First-principles data

compound  case  theory  remark  result
SiCl2CH3(ads) → SiClCH3(ads) + Cl(ads) on Si-terminated PtSi(011) (axes b < a < c)  -  rev-vdW-DF2  -  Si-Cl separation at the saddle point for the dissociating bond 2.65 Å; ν‡ (magnitude of the imaginary frequency, fixed slab) 81 cm-1; net adsorbate charge at the transition state from Bader analysis -0.12 e; zero-point energy contribution to the forward activation barrier -0.03 eV
splitting of surface-bound SiH2Cl2 into surface-bound SiH2Cl and one chlorine adatom on the Si termination of C54-TiSi2(111) precovered with N(CH3)2 at an areal density of 3.7 nm⁻²  simulation cell of 1.36 nm² in the surface plane  rev-vdW-DF2  the layer rearranges into a higher form than its reference, and a lower one may exist  Si-Cl separation at the saddle point for the dissociating bond 2.62 Å; ν‡ (magnitude of the imaginary frequency, fixed slab) 120 cm-1; net adsorbate charge at the transition state from Bader analysis -0.82 e; zero-point energy contribution to the forward activation barrier -0.05 eV
SiClOCH3* → SiOCH3* + Cl* on the Si-terminated TaSi2(10-12) surface  -  rev-vdW-DF2  -  Si-Cl separation at the saddle point for the dissociating bond 2.35 Å; ν‡ (magnitude of the imaginary frequency, fixed slab) 41 cm-1; net adsorbate charge at the transition state from Bader analysis -0.52 e; zero-point energy contribution to the forward activation barrier -0.02 eV
the reaction cyclo[C(CH2CH3)(SiCl)CHCHCHCH]* → cyclo[C(CH2CH3)(Si)CHCHCHCH]* + Cl* on Si-terminated CoSi2(111)  -  rev-vdW-DF2  the saddle has no imaginary mode on a rigid slab; a lower path, on which other bonds change too, may exist; the barrier may be too low, as DFT didn't follow the whole path  Si-Cl separation at the saddle point for the dissociating bond 3.11 Å; net adsorbate charge at the transition state from Bader analysis -1.30 e; zero-point energy contribution to the forward activation barrier -0.03 eV
decomposition of chemisorbed or physisorbed SiCl3N(CH3)2 to surface-bound SiCl2N(CH3)2 and Cl on Co/Si-terminated CoSi(100)  -  rev-vdW-DF2  DFT didn't follow the whole path  Si-Cl separation at the saddle point for the dissociating bond 2.16 Å; ν‡ (magnitude of the imaginary frequency, fixed slab) 96 cm-1; net adsorbate charge at the transition state from Bader analysis -0.10 e; zero-point energy contribution to the forward activation barrier 0.02 eV
elementary step *SiCl3 → *SiCl2 + *Cl on the Ni/Si-terminated (010) facet of NiSi in the cell setting with b < a < c  -  rev-vdW-DF2  -  Si-Cl separation at the saddle point for the dissociating bond 2.67 Å; ν‡ (magnitude of the imaginary frequency, fixed slab) 60 cm-1; net adsorbate charge at the transition state from Bader analysis -0.66 e; zero-point energy contribution to the forward activation barrier -0.02 eV
SiCl2* → SiCl* + Cl* on Rh(211)  -  rev-vdW-DF2  -  Si-Cl separation at the saddle point for the dissociating bond 2.52 Å; ν‡ (magnitude of the imaginary frequency, fixed slab) 84 cm-1; net adsorbate charge at the transition state from Bader analysis 0.16 e; zero-point energy contribution to the forward activation barrier -0.01 eV
SiBr2Cl2* dissociation to SiBr2Cl* + Cl* over the hexagonal MoSi2(10-11) surface with Si termination  -  rev-vdW-DF2  -  Si-Cl separation at the saddle point for the dissociating bond 2.22 Å; ν‡ (magnitude of the imaginary frequency, fixed slab) 77 cm-1; net adsorbate charge at the transition state from Bader analysis -0.30 e; zero-point energy contribution to the forward activation barrier -0.03 eV
SiClF(ads) → SiF(ads) + Cl(ads) on Si-terminated IrSi(011) (axes b < a < c)  -  rev-vdW-DF2  -  Si-Cl separation at the saddle point for the dissociating bond 3.58 Å; ν‡ (magnitude of the imaginary frequency, fixed slab) 129 cm-1; net adsorbate charge at the transition state from Bader analysis 0.24 e; zero-point energy contribution to the forward activation barrier -0.02 eV
SiCl3F(a) → SiCl2F(a) + Cl(a) on the (110) face of CsCl-prototype RuSi terminated by both Ru and Si  -  rev-vdW-DF2  DFT didn't follow the whole path  Si-Cl separation at the saddle point for the dissociating bond 2.12 Å; ν‡ (magnitude of the imaginary frequency, fixed slab) 100 cm-1; net adsorbate charge at the transition state from Bader analysis -0.22 e; zero-point energy contribution to the forward activation barrier -0.02 eV